First-principles data

| crystal | symmetry | functional | formation energy per atom [eV atom⁻¹] |
|---|---|---|---|
| Pr2Co5B2 | Cmcm | r²SCAN | -0.1 |